Task: estimate the r²SCAN+rVV10 result for CHF₃ on θ = 0.25 ML O (fcc hollows, 2×2) on Ir(111) (molecular adsorbate, areal density 0.98 nm⁻²).
Answer: shortest nonbonded distance from adsorbate F to surface Ir 2.79 Å, largest change in C-F bond length on adsorption 0.022 Å and largest change in C-H bond length on adsorption 0.000 Å